First-principles data

Task: estimate the HSE06 hybrid DFT result for tetragonal CsAuI3 (I4/mmm).
Answer: calculated band gap 1.4 eV
Measurements on it find an optical gap of 1.31 eV (distorted perovskite, optical reflectivity).

Task: estimate the r2SCAN+U result for tetragonal LiLaVO4 (P4/nmm).
Answer: calculated band gap 1.2 eV

Q: What does HSE06 hybrid DFT give for rhombohedral CsBaLaWO6 (R3)?
A: The calculated band gap is 4.0 eV.

Q: What does HSE06 hybrid DFT give for monoclinic K3BP2 (C2/c)?
A: The calculated band gap is 2.4 eV.

Task: estimate the r2SCAN+rVV10 result for KSnP (R3m).
Answer: calculated band gap 1.1 eV

Task: estimate the HSE06+D3 result for monoclinic Na4BiO4Cl (C2/m).
Answer: calculated band gap 3.2 eV

Q: What does r2SCAN+rVV10 give for rhombohedral NiMn2GeO6 (R3)?
A: The calculated band gap is 0.9 eV.

Q: What does r2SCAN meta-GGA give for Li2TlGaO4 (I-42m)?
A: The calculated band gap is 1.6 eV.

Q: What does r2SCAN meta-GGA give for tetragonal LuHfPt2Pb (P4_2/mnm)?
A: The calculated band gap is 0.0 eV.

Task: estimate the HSE06 hybrid DFT result for Ra3AsAt3 (Pmmm).
Answer: calculated band gap 1.7 eV

Q: What does r2SCAN meta-GGA give for tetragonal La2PtCuGe6 (P4mm)?
A: The calculated band gap is 0.0 eV.

Q: What does HSE06 hybrid DFT give for tetragonal Rb4OBr2 (I4/mmm)?
A: The calculated band gap is 1.7 eV.